formula	system	method	remark	result
TiO₂(101) (anatase, clean surface)	S atom (bonded to 2 H, and to Ti of the surface; donating 2 H bonds to O) of intact adsorbed H2S, adsorbate coverage of 0.86 per nm²	HSE06 ΔSCF on r2SCAN+rVV10 geometries	not checked against measurements	S 2p3/2 XPS peak shift in binding energy, referenced to S with 2 bonded H neighbours in H₂S vapour -0.83 eV
Ir(111), with a quarter layer of O in fcc hollows (2×2)	S atom (bonded to 4 F, and to Ir of the surface) of intact adsorbed SF4, coverage 0.98 per nm²	PBEsol ΔSCF on r2SCAN+rVV10 geometries	not checked against measurements; at best metastable, as a reacted form is lower	S 2p3/2 BE shift from S with 4 bonded F neighbors in SF₄ vapor (WF of the adsorbate-free surface added) -3.23 eV